Computed values

At the r²SCAN level, Ba₂GeO₄ (space group Ama2) (at the lattice parameters of Sr₂GeO₄) (remark: doubtful: the result may have an error that comes from the set-up or the analysis) shows a mean distance between the Ba site and its first-shell neighbors of 2.544 Å.